DFT results

- interstitial hydrogen near the interface between SiO2 and Si(001), d = 2.7 Å from interface 1 into a-SiO2, bonding: 1 O (q = +1), 1 Si (q = -1): r2SCAN meta-GGA (remark: one site in one model; shallow levels aren't counted; its depth differs with its charge) stable charge with the Fermi level at the VBM of Si 1 e, stable charge with the Fermi level at the CBM of Si -1 e
- hydroxylated monoclinic HfO2(001) (bridging OH density 7.6 nm⁻²), band of the bend of OH bonded to two Hf (mixed with the antisymmetric Hf-O stretch of O bonded to three Hf; the 4th highest in wavenumber of 4 such; one mode per cell) at the reacting site before the step O-H* + (O)2HfCl2* → (O)3HfCl* + HCl (earlier: HfCl4 binds at O-H and loses Cl as HCl, then the grafted group loses Cl as HCl to another O-H; one surface proton had also moved), supercell cross-section 1.1 nm²: rev-vdW-DF2 (remark: not checked against measurements; less sure, as it couples to atoms that were held) infrared intensity (per cell, field normal to the surface) 11 km/mol
- TiSi2(001) (Strukturbericht C54, clean surface), Sn atom (in Cl2Sn; bonded to 2 Cl, and to 2 Si and 2 Ti of the surface) of reacted SnCl4 (split into Cl2Sn (on Si and Ti) and 2 × Cl (on Ti)), adsorption density 0.64 nm⁻²: r2SCAN ΔSCF on r2SCAN+rVV10 geometries (remark: not checked against measurements; the thin slab distorts; the surface is metastable, as it has a lower form; other products may be lower) core-level Sn 3d5/2 binding-energy shift (relative to Sn bonded to 4 Cl in gaseous SnCl4, after adding the adsorbate-free surface's work function) -5.93 eV, initial-state part of the Sn 3d5/2 shift (relative to Sn bonded to 4 Cl in gaseous SnCl4, after adding the adsorbate-free surface's work function) -3.00 eV, final-state (screening) part of the Sn 3d5/2 shift (relative to Sn bonded to 4 Cl in gaseous SnCl4, after adding the adsorbate-free surface's work function) -2.93 eV
- rutile-type TiO2 with 1 Zn on the Ti sublattice and 2 F on the O sublattice per 16-formula-unit cell, most favorable arrangement found, cell and ions relaxed, space group C2/m, axes referred to ideal rutile, a ≤ b: DFT-LDA (remark: the same calculation in r2SCAN+rVV10 missed its lab check; functionals disagree on whether it's polar; undoped rutile TiO2 comes out much too soft) soft-mode frequency along a 66 cm-1, soft-mode frequency along b 66 cm-1, soft-mode frequency along c 57 cm-1, soft-mode share of the ionic permittivity along a 0.27, soft-mode share of the ionic permittivity along b 0.27, soft-mode share of the ionic permittivity along c 0.54
- Si-Si bond rupture of SiH(OH)-Si under attack by F⁻ (with NH4⁺) in aqueous solution, on an edge of a ten-atom cage of silicon with H caps, as on a (100) face (cluster model), explicit solvation by 3 extra waters, 1 molar etchant in preassociated form, associative channel: r2SCAN-D4/SMD//B3LYP-D4 (remark: this method missed its lab check) Gibbs energy of the reactant complex relative to the separated reactants (25 °C) 10.5 kJ/mol, Gibbs energy of the first transition state relative to the separated reactants (Si-F forms, 25 °C) 43.4 kJ/mol, Gibbs energy of the first intermediate relative to the separated reactants (adduct, 25 °C) 29.2 kJ/mol, Gibbs energy of the second transition state relative to the separated reactants (Si-Si breaks, 25 °C) 49.0 kJ/mol, Gibbs energy of the second intermediate relative to the separated reactants (with the bond broken and a new group on the center, 25 °C) 33.2 kJ/mol, Gibbs energy of the third transition state relative to the separated reactants (H transfer, 25 °C) 29.1 kJ/mol
- a-In–Ga–Zn–O with cation ratio In:Ga:Zn = 1:3:6, O atom (bonded to 1 In and 2 Zn; 3.95 Å from the defect) at two interstitial H from a split H2 (charge 0; as one H on metal and a hydroxyl; the metals nearest to either H are Zn at 1.7 Å, Zn at 1.8 Å, Ga at 2.3 Å, Zn at 2.5 Å and In at 2.7 Å): LAK on r2SCAN geometries (remark: such values missed their lab check; a learned potential made the glass) quadrupole coupling C_Q of ¹⁷O 1.81 MHz
- RuAl in Pm-3m, substitutional Bi impurity at the Ru site (Bi_Ru): PBEsol on r2SCAN geometries (remark: not checked against measurements; may not be converged with the cell's size) solution energy (against bulk Bi and bulk Ru) 2.58 eV
- gas-phase reaction CF2C(OH)CHC(CF3)OH → CF3C(O)CHC(CF2)OH + H: a collision-limit estimate on PBE0-D3(BJ) with Lindemann falloff (remark: not checked against measurements) log10 of an upper bound on the rate constant in s⁻¹ (300 °C, in 100 Pa of N2) -8.3
- diamond cubic Si in Fd-3m, S on Si's site, charge +2, Td symmetry, atom: the defect's S, with 4 Si as neighbours: RPBE at r2SCAN's lattice single-atom (Einstein) wavenumber (stiffest axis, with all other atoms held, 64-site cell, one k-point) 240 cm-1
- reaction SiH3N(CH3)2* → SiH2N(CH3)2* + H* on Si-terminated MnP-type RhSi(011) (axes b < a < c) precovered with 3.8 CH2CHCH2 per nm², cell cross-section 1.58 nm^2: rev-vdW-DF2 (remark: this method missed its lab check on clean surfaces' barriers; the layer rearranges into a higher form than its reference, and a lower one may exist; an adsorbed state may be short-lived; it may split as it lands; the layer has a lower arrangement that the search missed) activation barrier from the adsorbed reactant 0.01 eV
- V_Si near the Si3N4/Si(001) interface, 3.8 Å into Si from interface 1, 4-fold Si-coordinated site: HISS (remark: one site in one model; the defect moves or rebonds away from this site; includes a wider rearrangement of the stack; the carrier is trapped on other atoms nearby; its rebonding leaves an atom further out short of a bond; not converged with the cell's size; the same calculation in HSE06 missed its lab check) effective correlation energy U (charge 0) 0.99 eV, effective correlation energy U (charge -1) 0.29 eV
- 2-atom Mn nucleus on an Ag(111) substrate, lowest-energy geometry found, no chemical reaction with the support: r2SCAN+rVV10 (remark: this method missed its lab check; its magnetic state differs between methods) binding energy per atom against isolated adatoms (positive if bound) 0.13 eV, energy to detach one atom as an isolated adatom 0.26 eV, binding energy per atom against free atoms (positive if bound) 2.14 eV
- one adsorbed Nb atom on an Mo(211) substrate: transition-state theory on RPBE with r2SCAN+rVV10's prefactor (remark: the same calculation in r2SCAN+rVV10 missed its lab check on barriers; the prefactor is assumed, and may be tenfold off) rate per path of exchange with a surface atom (25 °C) 8.7e-08 s⁻¹, rate per path of exchange with a surface atom (100 °C) 0.00072 s⁻¹, rate per path of exchange with a surface atom (250 °C) 21 s⁻¹, rate per path of exchange with a surface atom (400 °C) 6200 s⁻¹
- Zn2SnO4 (P4122) with Ti on 6.25% of the Zn sites (1.5×10²¹ cm⁻³), periodic array of neutral dopants, site beside 6 O, at the undoped r2SCAN lattice, site symmetry 2, no spin-orbit coupling: HSE06 on r2SCAN geometries (remark: not checked against measurements) dopant scattering potential for electrons (rms matrix element times cell volume, between states 0.81 Å⁻¹ apart and 1.69 eV from the band edge) 13 eV Å³
- reactant complex of the gas-phase protolysis Ir(Me-amd)(CO)2 + CH3OH → Ir(CH3O)(CO)2 + HMe-amd, singlet; HMe-amd: N,N'-dimethylacetamidine, Me-amd: N,N'-dimethylacetamidinate: ωB97X-D3(BJ) entropy at 298 K and 1 bar relative to the separated reactants -142.5 J/(mol K), total Hirshfeld charge on the first reactant's atoms 0.05 e
- 4H-SiC, substitutional Rh impurity at the Si site (Rh_Si), 4H polytype, charge -1, spin 1, on the hexagonal site of Si, about Cs symmetry, nucleus: C with 3 Si at 1.83 to 1.84 Å and 1 Rh at 2.06 Å, 2.06 Å from the atom with the most spin: r2SCAN on HSE06 geometries (remark: the ground state is unsure; in a test radical the isotropic part was over 25% off the all-electron value) isotropic ¹³C hyperfine coupling a 15.8 MHz, axial ¹³C hyperfine coupling b (A∥ = a + 2b) 7.91 MHz
- amorphous oxide of In and Ga in the atomic ratio 1:5, Ga atom (neighbours O at 1.84, 1.85, 1.90 and 2.28 Å; H at 1.59 Å; nearest metal Ga at 2.99 Å; 1.59 Å from the defect) at an O vacancy holding one H (charge +1; as H on metal; the missing O was bonded to 3 Ga; nearest metals Ga at 1.8 Å, Ga at 2.0 Å, Ga at 2.1 Å, Ga at 3.1 Å and Ga at 3.6 Å): HSE06 on r2SCAN geometries (remark: such values missed their lab check; a learned potential made the glass) quadrupole coupling C_Q of ⁷¹Ga 7.3 MHz, field-gradient asymmetry η 0.74
- polar orthorhombic (Pca21) HfO2 with La on 12.5% of the cation sites and compensating vacancies on 3.12% of the O sites, (001) film at +2% biaxial strain, one quasi-random Hf28La4O62 cell, single domain, axis 1 the long one and 3 along the polarization as counted from fluorite: r2SCAN+rVV10 (remark: the polar phase is strongly distorted) clamped-ion piezoelectric constant e33 0.41 C/m², internal-strain part of the piezoelectric constant e33 -1.61 C/m², clamped-ion elastic constant C33 406 GPa
- wurtzite InN in P63mc, Ta on In's site, charge +2: DFT (PBEsol) (remark: from a small supercell, whose images affect the defect strongly; the host's gap nearly or wholly closes in this functional) stretching force constant between Ta and N (the 4 nearest N) 15.6 eV/Å²
- sinoite (Si2N2O), complex formed by a N-on-O antisite defect and a substitutional F impurity at the O site (N_O–F_O), charge +1, spin 1/2, about Cs symmetry, nucleus: N with 3 Si at 1.72 to 1.73 Å, 2.76 Å from the atom with the most spin, mean of 2 alike: HSE06 hybrid DFT isotropic ¹⁴N hyperfine coupling a 2.06 MHz, axial ¹⁴N hyperfine coupling b (A∥ = a + 2b) 1.94 MHz, quadrupole coupling eQVzz/h of ¹⁴N -2.07 MHz, field-gradient asymmetry η 0.08, net spin on the atom (in its Voronoi cell) 0.031 electrons, net s spin on the atom (in its PAW sphere) 0.001 electrons
- bilayer of PtSSe (S-Pt-Se from the bottom) in AbC CaB stacking, site letters run upward through the stack, cations lowercase and anions uppercase: rev-vdW-DF2 (remark: not checked against measurements) electrostatic potential step (vacuum above minus below) 1287.1 mV
- a-In–Ga–Zn–O with cation ratio In:Ga:Zn = 1:4:1, Ga atom (bonded to 4 O; to 5 O without the defect; 2.88 Å from the defect) at interstitial H (charge -1; as a hydroxyl; nearest metals Zn at 2.4 Å, Ga at 2.5 Å, In at 2.6 Å, Zn at 2.7 Å and Zn at 2.7 Å): HSE06 on r2SCAN geometries (remark: such values missed their lab check; a learned potential made the glass; it may ionize in a larger cell; metals trap two of the electrons, and in HSE06 such forms are almost never as stable as charge +1) quadrupole coupling C_Q of ⁷¹Ga -30.7 MHz
- amorphous oxide of In and Ga in the atomic ratio 3:1, O atom (neighbours In at 2.07 Å (which has 5 O), In at 2.13 Å (6 O), In at 2.14 Å (5 O)), defect-free, melt-quenched sample 8: r2SCAN ΔSCF (remark: not checked against measurements; a learned potential made the glass) core-level O 1s binding-energy shift (relative to its element's mean in the defect-free film) -0.26 eV
- bare Ta(110) surface, ordered monolayer of the carboxylic acid C8H8O2 (R-COOH → RCOO* + ½ H2, R = benzyl), 5.21 molecules/nm², 2 per cell: rev-vdW-DF2 (remark: not checked against measurements) work function of the uncoated surface 5.00 eV
- protolytic elimination of HCl from MoOCl4 + CH3SH to form MoO(CH3S)Cl3 in the gas phase: ωB97X-D3(BJ) Mo-Cl distance (reacting bond in the first reactant) 2.27 Å, Mo-Cl Mayer bond order (reacting bond in the first reactant) 1.09, Hirshfeld charge on the Mo in the first reactant 0.82 e, H-S distance (reacting bond in the second reactant) 1.34 Å, H-S Mayer bond order (reacting bond in the second reactant) 0.98
- theta-Al2O3, complex formed by a missing O atom and a substitutional Ga impurity at the Al site (v_O–Ga_Al), charge -1, spin 1/2, on the Al site with 4 O at a mean 1.77 Å and the O site with 3 Al at a mean 1.79 Å, about C1 symmetry, nucleus: O with 3 Al at 1.75 to 1.89 Å, 1.89 Å from the atom with the most spin: DD-PBE0 on HSE06 geometries isotropic ¹⁷O hyperfine coupling a -54.6 MHz, axial ¹⁷O hyperfine coupling b (A∥ = a + 2b) -6.73 MHz, quadrupole coupling eQVzz/h of ¹⁷O 2.74 MHz, net spin on the atom (in its Voronoi cell) 0.054 electrons
- a-GeS2, reaction Ge-S + H2 → Ge-H + H-S of one molecule with one Ge-S bond, single reaction site picked for a low TS: breaking bond 2.25 Å, first shell of attacked Ge 4 S, first shell of leaving S 2 Ge, angle at leaving atom 104°: r2SCAN on r2SCAN+rVV10 geometries (remark: the same calculation in r2SCAN+rVV10 missed its lab check on reaction energies; a learned potential made the glass; other bonds change too; includes a lasting rearrangement of the glass) reaction energy (from the free gas and the empty glass, negative if favourable) -0.04 eV
- quartz (SiO2) in P3221, complex formed by a substitutional S impurity at the O site and a substitutional B impurity at the Si site (S_O–B_Si), charge +2, spin 1/2, about C1 symmetry, nucleus: Si with 3 O at 1.58 to 1.60 Å and 1 S at 2.36 Å, 2.36 Å from the atom with the most spin: r2SCAN on HSE06 geometries (remark: the isotropic part lacks core polarization) isotropic ²⁹Si hyperfine coupling a 23.3 MHz, axial ²⁹Si hyperfine coupling b (A∥ = a + 2b) 0.99 MHz
- HfN in Fm-3m, Pd diffusion by exchange with a vacancy, substitutional on the N site, paired with V_N: PBEsol on r2SCAN geometries (remark: not checked against measurements; activation energies built on it missed their lab check) migration barrier (in all three dimensions) 3.40 eV, top of the highest hop in which the guest moves (above the lowest guest-vacancy pair) 2.86 eV
- HfF4(100), reaction Hf(OiPr)3* + F* → Hf vacancy + HfF(OiPr)3(g) at a top Hf atom (originally bonded to 6 F), 1.52 nm² cell: r2SCAN+rVV10 (remark: not checked against measurements; a state may be metastable) desorption energy of the etch product 4.21 eV
- conversion of Ti(cyclo[CCHCHCHCH])* to Ti* and cyclo[CCHCHCHCH]* on TiN(100) with both N and Ti in the terminating layer: rev-vdW-DF2 (remark: this method missed its lab check) activation barrier from the adsorbed reactant 2.98 eV
- Si dangling bond with two Si back bonds and one O back bond near the Si(001)/HfSiO4 interface after Cl addition, 0.7 Å deep in Si, interface 1, top HfSiO4/Si(001) interface: HSE06 hybrid DFT (remark: one site in one model; the site was built around H, so may be tight; a lower structure may be missing; not checked against measurements) binding energy (positive if bound) relative to a free Cl atom (charge 0 before and after) 3.87 eV, binding energy (positive if bound) relative to a free Cl atom (Fermi level at the VBM of Si) 3.51 eV, binding energy (positive if bound) relative to a free Cl atom (Fermi level at mid-gap of Si) 3.87 eV, binding energy (positive if bound) relative to a free Cl atom (Fermi level at the CBM of Si) 3.80 eV